Relaxed structures from a DFT study of the ligand transfer F* + AlCl(CH3)2 → CH3* + AlFCl(CH3), which hands CH3 to a top Ba atom (originally bonded to 7 F) on BaF2(111)

They can include metastable forms and reference structures, such as a clean host or a free molecule. Learned potentials proposed many of the starting structures, and made any amorphous part.

A slab (AlBa27C2ClF54H6), relaxed in r2SCAN+rVV10 with the first 18 atoms held:
91
Lattice="13.0726 0 0 6.5363 11.3212 0 0 0 27.5" pbc="T T F"
F 0 -0.001 6
F 4.357 -0.001 6
F 8.715 -0.001 6
F 2.179 3.773 6
F 6.536 3.773 6.001
F 10.894 3.773 6.001
F 4.357 7.547 6.001
F 8.715 7.547 6.001
F 13.072 7.547 6
Ba 4.357 2.515 6.801
Ba 8.715 2.515 6.802
Ba 13.072 2.515 6.801
Ba 6.536 6.289 6.801
Ba 10.893 6.289 6.801
Ba 15.251 6.289 6.801
Ba 8.715 10.063 6.801
Ba 13.072 10.063 6.801
Ba 17.43 10.063 6.801
F 2.178 1.258 7.701
F 6.536 1.257 7.706
F 10.893 1.257 7.706
F 4.354 5.032 7.718
F 8.715 5.031 7.707
F 13.075 5.032 7.718
F 6.537 8.805 7.697
F 10.893 8.805 7.697
F 15.251 8.803 7.714
F 4.359 2.518 9.437
F 8.715 2.516 9.441
F 13.07 2.518 9.437
F 6.534 6.285 9.437
F 10.896 6.285 9.437
F 15.251 6.289 9.445
F 8.715 10.064 9.424
F 13.075 10.062 9.435
F 17.428 10.063 9.435
Ba 2.178 1.258 10.338
Ba 6.536 1.258 10.349
Ba 10.894 1.258 10.35
Ba 6.542 8.807 10.327
Ba 10.887 8.808 10.327
Ba 4.348 5.03 10.366
Ba 8.715 5.03 10.35
Ba 13.081 5.03 10.366
Ba 15.251 8.8 10.357
F 8.715 7.547 11.248
F 4.372 7.556 11.249
F 13.057 7.557 11.249
F 6.537 11.318 11.246
F 10.893 11.319 11.246
F 2.178 3.758 11.263
F 6.521 3.782 11.269
F 10.908 3.781 11.271
F 15.251 11.303 11.263
F 2.179 1.237 12.976
F 6.549 1.255 12.975
F 10.88 1.253 12.976
F 8.716 5.026 12.98
F 4.291 5.074 13.04
F 13.137 5.075 13.039
F 15.252 8.736 13.028
F 6.552 8.809 12.965
F 10.876 8.811 12.965
Ba 8.716 0.001 13.896
Ba 2.177 3.674 13.932
Ba 6.537 3.771 13.9
Ba 10.895 3.771 13.902
Ba 8.715 7.546 13.89
Ba 4.447 7.595 13.878
Ba 12.982 7.598 13.877
Ba 6.537 11.316 13.888
Ba 10.892 11.319 13.888
F 4.384 2.484 14.613
F 13.044 2.48 14.608
F 8.715 2.514 14.674
F 6.558 6.29 14.655
F 10.872 6.291 14.657
F 8.715 10.056 14.664
F 13.065 10.081 14.655
F 17.437 10.076 14.661
F 15.249 6.347 14.907
Al 15.241 6.463 16.683
H 4.765 6.74 16.799
H 12.655 6.834 16.805
H 17.06 8.336 16.808
H 13.488 8.403 16.778
C 16.959 7.297 17.148
C 13.555 7.368 17.136
Cl 15.181 4.33 17.162
H 17.058 7.337 18.237
H 13.465 7.432 18.225

A slab (AlBa27C2ClF54H6), relaxed in r2SCAN+rVV10 with the first 18 atoms held:
91
Lattice="13.0726 0 0 6.5363 11.3212 0 0 0 27.5" pbc="T T F"
F 0 -0.001 6
F 4.357 -0.001 6
F 8.715 -0.001 6
F 2.179 3.773 6
F 6.536 3.773 6.001
F 10.894 3.773 6.001
F 4.357 7.547 6.001
F 8.715 7.547 6.001
F 13.072 7.547 6
Ba 4.357 2.515 6.801
Ba 8.715 2.515 6.802
Ba 13.072 2.515 6.801
Ba 6.536 6.289 6.801
Ba 10.893 6.289 6.801
Ba 15.251 6.289 6.801
Ba 8.715 10.063 6.801
Ba 13.072 10.063 6.801
Ba 17.43 10.063 6.801
F 2.178 1.257 7.713
F 6.536 1.258 7.7
F 10.894 1.258 7.711
F 4.36 5.031 7.715
F 8.712 5.032 7.714
F 13.072 5.03 7.711
F 6.537 8.803 7.715
F 10.893 8.804 7.701
F 15.25 8.806 7.687
F 4.355 2.516 9.437
F 8.718 2.519 9.439
F 13.074 2.514 9.445
F 6.538 6.288 9.447
F 10.892 6.284 9.439
F 15.252 6.283 9.436
F 8.712 10.064 9.437
F 13.066 10.066 9.423
F 17.436 10.065 9.436
Ba 6.534 1.258 10.334
Ba 10.892 8.806 10.335
Ba 15.241 8.811 10.305
Ba 2.176 1.258 10.36
Ba 10.899 1.262 10.361
Ba 4.363 5.025 10.358
Ba 8.714 5.031 10.363
Ba 13.071 5.023 10.361
Ba 6.544 8.803 10.359
F 8.714 0 11.235
F 13.072 7.548 11.234
F 17.412 7.557 11.23
F 4.356 0 11.251
F 2.196 3.777 11.281
F 6.537 3.758 11.27
F 10.88 3.781 11.29
F 8.728 7.553 11.27
F 6.541 11.302 11.282
F 15.228 8.819 12.932
F 6.527 1.247 12.97
F 10.914 1.248 12.991
F 2.174 1.259 13
F 13.092 5.017 12.99
F 4.412 5.063 13.025
F 8.647 5.07 13.014
F 6.537 8.741 13.025
F 10.897 8.819 12.971
Ba 17.326 7.607 13.825
Ba 6.558 3.689 13.907
Ba 2.187 3.775 13.923
Ba 10.878 3.783 13.939
Ba 8.799 7.569 13.908
Ba 13.079 7.553 13.869
Ba 6.538 11.311 13.924
Ba 10.896 11.319 13.891
Ba 15.249 11.314 13.87
F 8.721 2.454 14.584
F 10.953 6.314 14.579
F 4.368 2.495 14.669
F 13.074 2.514 14.688
F 15.242 6.312 14.667
F 8.737 10.063 14.671
F 13.076 10.061 14.668
F 17.405 10.061 14.666
F 6.417 6.354 14.839
Al 6.521 6.301 16.617
H 7.49 8.726 16.643
H 4.946 4.216 16.678
Cl 8.436 5.225 16.661
H 4.035 5.703 16.897
H 5.751 8.74 16.897
C 4.982 5.207 17.147
C 6.669 8.187 17.133
H 4.959 5.031 18.227
H 6.829 8.304 18.209

A slab (AlBa27C2ClF54H6), relaxed in r2SCAN+rVV10 with the first 18 atoms held:
91
Lattice="13.0726 0 0 6.5363 11.3212 0 0 0 27.5" pbc="T T F"
F 0 -0.001 6
F 4.357 -0.001 6
F 8.715 -0.001 6
F 2.179 3.773 6
F 6.536 3.773 6.001
F 10.894 3.773 6.001
F 4.357 7.547 6.001
F 8.715 7.547 6.001
F 13.072 7.547 6
Ba 4.357 2.515 6.801
Ba 8.715 2.515 6.802
Ba 13.072 2.515 6.801
Ba 6.536 6.289 6.801
Ba 10.893 6.289 6.801
Ba 15.251 6.289 6.801
Ba 8.715 10.063 6.801
Ba 13.072 10.063 6.801
Ba 17.43 10.063 6.801
F 2.178 1.258 7.709
F 6.536 1.258 7.692
F 10.894 1.257 7.708
F 4.36 5.032 7.715
F 8.711 5.033 7.721
F 13.074 5.03 7.705
F 6.537 8.801 7.724
F 10.893 8.804 7.698
F 15.25 8.805 7.691
F 4.353 2.52 9.434
F 8.717 2.521 9.438
F 13.072 2.513 9.444
F 6.535 6.288 9.447
F 10.894 6.283 9.435
F 15.254 6.285 9.433
F 8.709 10.065 9.437
F 13.07 10.064 9.419
F 17.436 10.061 9.438
Ba 6.534 1.254 10.317
Ba 10.893 8.804 10.333
Ba 15.242 8.81 10.316
Ba 2.173 1.256 10.358
Ba 10.898 1.255 10.353
Ba 4.363 5.034 10.356
Ba 8.71 5.042 10.37
Ba 13.074 5.028 10.351
Ba 6.545 8.796 10.377
F 4.359 0.003 11.24
F 8.709 0.002 11.233
F 13.074 7.545 11.238
F 8.735 7.555 11.249
F 17.407 7.556 11.246
F 2.205 3.787 11.272
F 6.534 3.754 11.256
F 10.873 3.783 11.273
F 6.535 11.294 11.288
F 15.22 8.819 12.948
F 2.17 1.283 12.981
F 6.532 1.252 12.954
F 10.894 1.26 12.98
F 13.095 5.011 12.971
F 4.456 5.088 13.04
F 10.926 8.818 12.966
F 8.604 5.08 13.057
F 6.529 8.674 13.065
Ba 4.36 0.002 13.879
Ba 8.698 0.008 13.87
Ba 6.536 3.659 13.88
Ba 2.182 3.774 13.908
Ba 10.897 3.764 13.901
Ba 13.073 7.548 13.882
Ba 8.84 7.603 13.947
Ba 17.314 7.611 13.862
Ba 6.531 11.311 13.937
F 10.961 6.253 14.568
F 8.739 10.12 14.561
F 17.368 10.08 14.599
F 4.357 2.5 14.661
F 8.713 2.496 14.658
F 13.075 2.518 14.677
F 15.231 6.295 14.657
F 13.076 10.07 14.661
Cl 6.341 6.226 15.849
H 5.76 9.459 16.355
F 8.885 7.641 16.621
H 7.333 10.131 16.825
C 6.541 9.434 17.123
Al 7.36 7.667 17.403
H 6.084 9.831 18.034
H 7.871 5.788 19.075
C 7.317 6.73 19.107
H 6.294 6.492 19.414
H 7.754 7.331 19.91
